Computed values

r²SCAN run on amorphous Ga-Zn oxide (Ga:Zn = 1:5), Zn atom (bonded to 4 O at 1.91 to 2.03 Å), defect-free, quenched sample 7 (remark: such values missed their lab check; a learned potential made the glass) finished: quadrupole coupling C_Q of ⁶⁷Zn = -17.7 MHz, field-gradient asymmetry η = 0.65
HSE06 on r2SCAN geometries run on amorphous In-Ga-Zn-O (In:Ga:Zn = 1:3:2), Zn atom (bonded to 4 O; 2.70 Å from the defect) at interstitial H (charge -1; as a hydroxyl; nearest metals Ga at 2.4 Å, Ga at 2.7 Å, Ga at 2.7 Å, Zn at 2.7 Å and Zn at 2.7 Å) (remark: such values missed their lab check; a learned potential made the glass; metals trap two of the electrons, and in HSE06 such forms are almost never as stable as charge +1; includes a lasting rearrangement of the glass) finished: quadrupole coupling C_Q of ⁶⁷Zn = 18.4 MHz
r²SCAN run on amorphous In-Zn oxide (In:Zn = 1:2), Zn atom (with a share of the trapped electrons; neighbours O at 1.87, 2.04 and 2.07 Å; nearest metal Zn at 2.41 Å; 1.91 Å from the defect) at an O vacancy with one H 2.9 Å away (charge -1; as H on metal; the missing O was bonded to 1 In and 3 Zn; the metals nearest to the vacant site are Zn at 1.5 Å, Zn at 1.6 Å, Zn at 1.9 Å, In at 2.7 Å and In at 2.9 Å) (remark: such values missed their lab check; a learned potential made the glass; metals trap two of the electrons, and in HSE06 such forms are almost never as stable as charge +1) finished: quadrupole coupling C_Q of ⁶⁷Zn = -24.2 MHz, field-gradient asymmetry η = 0.63
HSE06 on r2SCAN geometries run on amorphous In-Ga-Zn-O (In:Ga:Zn = 2:1:2), Zn atom (bonded to 4 O at 1.92 to 2.06 Å), pristine, quenched model 5 (remark: such values missed their lab check; a learned potential made the glass) finished: quadrupole coupling C_Q of ⁶⁷Zn = -21.1 MHz
HSE06 on r2SCAN geometries run on a-Ga-Zn-O (cation ratio Ga:Zn = 1:1), Zn atom (bonded to 4 O at 1.91 to 2.06 Å), pristine, quenched model 5 (remark: such values missed their lab check; a learned potential made the glass; the sign means little, as η is near 1) finished: quadrupole coupling C_Q of ⁶⁷Zn = -15.1 MHz
r²SCAN run on amorphous In-Ga-Zn-O (In:Ga:Zn = 1:3:6), Zn atom (with a share of the trapped electrons; neighbours O at 1.95, 1.98 and 2.13 Å; nearest metal Zn at 2.42 Å; 4.72 Å from the defect) at interstitial H (charge -1; as a hydroxyl; nearest metals Zn at 2.6 Å, Zn at 2.7 Å, Zn at 2.9 Å, Ga at 3.0 Å and In at 3.2 Å) (remark: such values missed their lab check; a learned potential made the glass; it may ionize in a larger cell; metals trap two of the electrons, and in HSE06 such forms are almost never as stable as charge +1) finished: quadrupole coupling C_Q of ⁶⁷Zn = 24.2 MHz, field-gradient asymmetry η = 0.38
r²SCAN run on amorphous In-Ga-Zn-O (In:Ga:Zn = 2:1:3), Zn atom (bonded to 4 O at 1.88 to 2.03 Å), pristine, quenched model 6 (remark: such values missed their lab check; a learned potential made the glass) finished: quadrupole coupling C_Q of ⁶⁷Zn = 21.6 MHz, field-gradient asymmetry η = 0.74
LAK on r2SCAN geometries run on amorphous Ga-Zn oxide (Ga:Zn = 5:1), Zn atom (bonded to 4 O; 2.71 Å from the defect) at an O vacancy holding two H (charge 0; as two H on metals; the missing O was bonded to 3 Ga; nearest metals Ga at 1.7 Å, Ga at 1.9 Å, Ga at 2.1 Å, Zn at 2.9 Å and Ga at 3.0 Å) (remark: such values missed their lab check; a learned potential made the glass) finished: quadrupole coupling C_Q of ⁶⁷Zn = -14.6 MHz
HSE06 on r2SCAN geometries run on a-In-Zn-O (cation ratio In:Zn = 2:1), Zn atom (bonded to 4 O; 3.96 Å from the defect) at an O vacancy (charge +2; the missing O was bonded to 3 In; nearest metals In at 2.0 Å, In at 2.5 Å, In at 3.4 Å, In at 3.5 Å and In at 3.7 Å) (remark: such values missed their lab check; a learned potential made the glass) finished: quadrupole coupling C_Q of ⁶⁷Zn = 21.9 MHz
r²SCAN run on a-In-Zn-O (cation ratio In:Zn = 1:3), Zn atom (bonded to 4 O at 1.90 to 1.98 Å), pristine, quenched model 7 (remark: such values missed their lab check; a learned potential made the glass) finished: quadrupole coupling C_Q of ⁶⁷Zn = -14.6 MHz, field-gradient asymmetry η = 0.72
r²SCAN run on amorphous In-Ga-Zn-O (In:Ga:Zn = 1:1:2), Zn atom (bonded to 4 O; 3.40 Å from the defect) at an O vacancy with one H 2.1 Å away (charge -1; as H on metal; the missing O was bonded to 1 Ga and 3 Zn; the metals nearest to the vacant site are Ga at 1.5 Å, Zn at 1.7 Å, Zn at 1.8 Å, Zn at 2.0 Å and Zn at 3.3 Å) (remark: such values missed their lab check; a learned potential made the glass; it may ionize in a larger cell; metals trap two of the electrons, and in HSE06 such forms are almost never as stable as charge +1) finished: quadrupole coupling C_Q of ⁶⁷Zn = -29.1 MHz, field-gradient asymmetry η = 0.33
r²SCAN run on amorphous In-Ga-Zn-O (In:Ga:Zn = 5:1:6), Zn atom (bonded to 4 O; 3.15 Å from the defect) at an O vacancy with one H 2.0 Å away (charge -1; as H on metal; the missing O was bonded to 1 In, 1 Ga and 1 Zn; the metals nearest to the vacant site are Zn at 1.6 Å, Ga at 1.7 Å, In at 2.3 Å, Zn at 3.4 Å and In at 3.4 Å) (remark: such values missed their lab check; a learned potential made the glass; it may ionize in a larger cell; metals trap two of the electrons, and in HSE06 such forms are almost never as stable as charge +1) finished: quadrupole coupling C_Q of ⁶⁷Zn = -17.3 MHz, field-gradient asymmetry η = 0.65